Computed values

According to r2SCAN+rVV10, a 4-cation-layer (0001) free-standing slab of La2O3 in the hexagonal P-3m1 phase (indexed on a 3.9 × 3.9 × 6.1 Å cell, 2×2 cell, with 3 HF taken up on each face per 53 Å² cell) (remark: not checked against measurements; the film left that phase as it relaxed, and what it became depends on the search; the phase may yet survive in DFT) has a mean F–cation distance for 3-fold cation-coordinated F inside the film of 2.61 Å, a film-interior average Bader charge of fluorine bonded to 3 cations of -0.84 e, a mean F–cation distance for 5-fold cation-coordinated F inside the film of 2.77 Å, a film-interior average Bader charge of fluorine bonded to 5 cations of -0.84 e, a mean bond length of OH bound to 4 cations (inside the film) of 2.70 Å and a mean Bader charge of OH bound to 4 cations (inside the film) of -0.78 e.